According to r²SCAN, Cs2SnS2O8 (R-3m) has a volume per atom of 17 Å³/atom.
According to r²SCAN, Mg$_3$CdS$_3$Se (Cm, monoclinic) has a volume per atom of 24 Å³/atom.
At the MS2 level, NiAs-type AuSn shows a DOS within ~0.2 eV of E$_F$ of 0.325 states/eV per atom and an average v$_F$ of 11.62 10⁵ m/s.
According to r²SCAN, CsRbAuBi (Ama2, orthorhombic) has a lowest q = 0 optical phonon frequency ν$_{opt}$ (minus sign if imaginary) of 23.32 1/cm.